DFT results

| Compound | Space group | Functional | Volume-specific absorption cross-section σ_abs/V of a small sphere in H₂O (400–700 nm) [μm²/μm³] | Volume-specific absorption cross-section σ_abs/V of a small sphere in H₂O (700–1350 nm) [μm²/μm³] |
|---|---|---|---|---|
| La6As2TeS3 | C2/m | r2SCAN+rVV10 | 12 | 26 |
| GaV3C2 | P63/mmc | r²SCAN | 11 | 4.6 |